Simulation summary

Task: estimate the r²SCAN + T-matrix and Boltzmann transport result for the point defect Cd_{Si} in beta-silicon nitride (space group P6_3/m) (q = -2, defect density 1×10²⁰ cm⁻³, without phonon-carrier scattering, orientational average) (remark: this method missed its lab check on dopants that give free carriers; the defect's scattering is probably a little low; this method makes the pure crystal's conductivity far too high).
Answer: lattice contribution to thermal conductivity at 300 K including boundary scattering with L_b = 20 nm 15.6 W m-1 K-1, lattice contribution to thermal conductivity at 300 K including boundary scattering with L_b = 100 nm 25.6 W m-1 K-1 and lattice contribution to thermal conductivity at 300 K including boundary scattering with L_b = 1000 nm 35.4 W m-1 K-1

Q: What does PBEsol (partly with r²SCAN force constants) + T-matrix and Boltzmann transport give for the point defect Li_{In} in bixbyite indium(III) oxide (C2-symmetric In site, q = +1, 1 unpaired electron(s), no free-carrier scattering) (remark: the same calculation in r2SCAN missed its lab check on dopants that give free carriers; the defect's scattering is probably a little low; leaves out scattering by the defect's spin or reorientation; rough, as it's largely extrapolated to long waves)?
A: The lattice thermal conductivity (LTC) with 1 × 10^21 defects/cm^3 at T = 300 K is 4.46 W m-1 K-1.

Q: What does HSE06 (partly with r²SCAN force constants) + T-matrix and Boltzmann transport give for the point defect Ni_{Ga} in corundum-type gallium(III) oxide (defect conc. 1E20/cm3, q = -1, 2 unpaired e⁻, directional avg., excl. free-carrier scattering) (remark: the same calculation in r2SCAN missed its lab check on dopants that give free carriers; the defect's scattering is probably a little low; leaves out scattering by the defect's spin or reorientation)?
A: The lattice contribution to thermal conductivity at 300 K including boundary scattering with L_b = 20 nm is 5.61 W m-1 K-1, the lattice contribution to thermal conductivity at 300 K including boundary scattering with L_b = 100 nm is 8.52 W m-1 K-1 and the lattice contribution to thermal conductivity at 300 K including boundary scattering with L_b = 1000 nm is 12.3 W m-1 K-1.

Task: estimate the HSE06 (partly with r²SCAN force constants) + T-matrix and Boltzmann transport result for the point defect As_{Zn} in zinc telluride (1E20 defects/cc, defect charge +1, free-carrier scattering off) (remark: the same calculation in r2SCAN missed its lab check on dopants that give free carriers; the defect's scattering is probably a little low; from a small supercell, whose images affect the defect strongly).
Answer: LTC at 300 K with the defect modelled solely by changes in interatomic force constants 8.19 W m-1 K-1

Task: estimate the HSE06 (partly with r²SCAN force constants) + T-matrix and Boltzmann transport result for the point defect Zn_{Si} in 4H-silicon carbide (polytype 4H, site Si_h, q = -1, unpaired electrons: 1, N_def = 1E20 cm^-3, carrier scattering excluded, direction-averaged) (remark: the same calculation in r2SCAN missed its lab check on dopants that give free carriers; leaves out scattering by the defect's spin or reorientation; rough, as its electronic state depends on the k-points).
Answer: κ_L (300 K, defect mass perturbation only) 265 W m-1 K-1

Task: estimate the HSE06 (partly with r²SCAN force constants) + T-matrix and Boltzmann transport result for the point defect As_{i} in aluminum nitride (defect conc. 1E20/cm³, zero charge, 1 unpaired e⁻, directional avg.) (remark: the same calculation in r2SCAN missed its lab check; leaves out scattering by the defect's spin or reorientation).
Answer: lattice thermal conductivity at 300 K with defect scattering from force-constant changes only (defect mass neglected) 134 W m-1 K-1

Task: estimate the HSE06 (partly with r²SCAN force constants) + T-matrix and Boltzmann transport result for the point defect Pb_{In} in rhombohedral indium gallium zinc oxide (space group R3m) (ordered host, defect charge +1, defect density 1E20/cm³, carrier scattering of phonons omitted, direction-averaged) (remark: the same calculation in r2SCAN missed its lab check on dopants that give free carriers; the defect's scattering is probably a little low; the real, disordered material conducts heat much less well).
Answer: lattice contribution to thermal conductivity at 300 K including boundary scattering with L_b = 20 nm 5.42 W m-1 K-1, lattice contribution to thermal conductivity at 300 K including boundary scattering with L_b = 100 nm 9.35 W m-1 K-1 and lattice contribution to thermal conductivity at 300 K including boundary scattering with L_b = 1000 nm 15.3 W m-1 K-1

Task: estimate the HSE06 (partly with r²SCAN force constants) + T-matrix and Boltzmann transport result for C on O's site in wurtzite ZnO (space group P63mc) (charge +4, C relaxed off the site, like an interstitial beside a vacancy, no free-carrier scattering, 1e20 defects/cm³) (remark: the same calculation in r2SCAN missed its lab check on dopants that give free carriers; the defect's scattering is probably a little low; from a small supercell, whose images affect the defect strongly; rough, as an atom is too loosely held to be harmonic; the force constants are rough).
Answer: 300 K lattice thermal conductivity k_⊥c 15.7 W m-1 K-1 and c-axis lattice thermal conductivity κ_L at 300 K 18.2 W m-1 K-1

Task: estimate the HSE06 (partly with r²SCAN force constants) + T-matrix and Boltzmann transport result for the point defect N_{i} in bromellite (beryllia) (1E20 defects/cc, defect charge -1, free-carrier scattering off) (remark: the same calculation in r2SCAN missed its lab check on dopants that give free carriers; the defect's scattering is probably a little low).
Answer: 300 K lattice thermal conductivity k_⊥c 166 W m-1 K-1 and c-axis lattice thermal conductivity κ_L at 300 K 160 W m-1 K-1

Task: estimate the HSE06 (partly with r²SCAN force constants) + T-matrix and Boltzmann transport result for Bi on Al's site in α-Al2O3 (charge +2, no free-carrier scattering, 1e20 defects/cm³, averaged over directions) (remark: the same calculation in r2SCAN missed its lab check on dopants that give free carriers; the defect's scattering is probably a little low; may not be converged in the phonon mesh).
Answer: lattice contribution to thermal conductivity at 300 K including boundary scattering with L_b = 20 nm 10.1 W m-1 K-1, lattice contribution to thermal conductivity at 300 K including boundary scattering with L_b = 100 nm 14.7 W m-1 K-1 and lattice contribution to thermal conductivity at 300 K including boundary scattering with L_b = 1000 nm 19.8 W m-1 K-1

Task: estimate the HSE06 (partly with r²SCAN force constants) + T-matrix and Boltzmann transport result for Cu on B's site in cubic BP (charge -2, no free-carrier scattering, 1e20 defects/cm³) (remark: the same calculation in r2SCAN missed its lab check on dopants that give free carriers; from a small supercell, whose images affect the defect strongly).
Answer: lattice contribution to thermal conductivity at 300 K including boundary scattering with L_b = 20 nm 26.6 W m-1 K-1, lattice contribution to thermal conductivity at 300 K including boundary scattering with L_b = 100 nm 57.0 W m-1 K-1 and lattice contribution to thermal conductivity at 300 K including boundary scattering with L_b = 1000 nm 93.6 W m-1 K-1

Q: What does r²SCAN + T-matrix and Boltzmann transport give for the point defect Co_{i} in zinc-blende boron arsenide (defect charge +1, spin moment 2 μ_B, concentration 1·10²⁰ cm⁻³, neglecting scattering by free electrons and holes) (remark: this method missed its lab check on dopants that give free carriers; leaves out scattering by the defect's spin or reorientation)?
A: The lattice thermal conductivity at 300 K with defect scattering from force-constant changes only (defect mass neglected) is 188 W m-1 K-1.

Q: What does r²SCAN + T-matrix and Boltzmann transport give for the point defect Co_{Al} in aluminum antimonide (charge state -1, 3 unpaired electrons, free-carrier scattering neglected) (remark: this method missed its lab check on dopants that give free carriers; the defect's scattering is probably a little low; leaves out scattering by the defect's spin or reorientation)?
A: The phonon thermal conductivity at 300 K and a defect density of 1 × 10¹⁷ cm⁻³ is 62.8 W m-1 K-1, the k_L (300 K, defect conc. 1e18 cm⁻³) is 62.5 W m-1 K-1, the κ_L at 300 K with 1 × 10¹⁹ defects/cm³ is 59.8 W m-1 K-1, the lattice thermal conductivity at 300 K for a defect concentration of 1 × 10²⁰ cm⁻³ is 44.3 W m-1 K-1 and the lattice thermal conductivity (LTC) with 1 × 10^21 defects/cm^3 at T = 300 K is 18.8 W m-1 K-1.

Q: What does PBEsol (partly with r²SCAN force constants) + T-matrix and Boltzmann transport give for the point defect La_{Al} in B3 aluminium phosphide (neutral point defects, number density 1·10²⁰ cm⁻³) (remark: the same calculation in r2SCAN missed its lab check; from a small supercell, whose images affect the defect strongly)?
A: The lattice contribution to thermal conductivity at 300 K including boundary scattering with L_b = 20 nm is 9.34 W m-1 K-1, the lattice contribution to thermal conductivity at 300 K including boundary scattering with L_b = 100 nm is 17.5 W m-1 K-1 and the lattice contribution to thermal conductivity at 300 K including boundary scattering with L_b = 1000 nm is 25.0 W m-1 K-1.

Task: estimate the HSE06 (partly with r²SCAN force constants) + T-matrix and Boltzmann transport result for the point defect C_{i} in zinc-blende boron nitride (-1 charge state with 1 unpaired e⁻, excluding scattering by free carriers) (remark: the same calculation in r2SCAN missed its lab check on dopants that give free carriers; the defect's scattering is probably a little low; leaves out scattering by the defect's spin or reorientation; from a small supercell, whose images affect the defect strongly).
Answer: phonon thermal conductivity at 300 K and a defect density of 1 × 10¹⁷ cm⁻³ 903 W m-1 K-1, k_L (300 K, defect conc. 1e18 cm⁻³) 883 W m-1 K-1, κ_L at 300 K with 1 × 10¹⁹ defects/cm³ 749 W m-1 K-1, lattice thermal conductivity at 300 K for a defect concentration of 1 × 10²⁰ cm⁻³ 419 W m-1 K-1 and lattice thermal conductivity (LTC) with 1 × 10^21 defects/cm^3 at T = 300 K 167 W m-1 K-1

Task: estimate the PBEsol (partly with r²SCAN force constants) + T-matrix and Boltzmann transport result for Zn on C's site in C (space group Fd-3m) (neutral, 2 unpaired electrons, 1e20 defects/cm³) (remark: the same calculation in r2SCAN missed its lab check; leaves out scattering by the defect's spin or reorientation; rough, as its spin state depends on the k-points).
Answer: lattice contribution to thermal conductivity at 300 K including boundary scattering with L_b = 20 nm 60.0 W m-1 K-1, lattice contribution to thermal conductivity at 300 K including boundary scattering with L_b = 100 nm 144 W m-1 K-1 and lattice contribution to thermal conductivity at 300 K including boundary scattering with L_b = 1000 nm 227 W m-1 K-1

Q: What does HSE06 (partly with r²SCAN force constants) + T-matrix and Boltzmann transport give for the point defect Bi_{Ga} in gallium(III) nitride (q = +2, defect density 1×10²⁰ cm⁻³, without phonon-carrier scattering, orientational average) (remark: the same calculation in r2SCAN missed its lab check on dopants that give free carriers; from a small supercell, whose images affect the defect strongly)?
A: The κ_L (300 K, defect mass perturbation only) is 106 W m-1 K-1.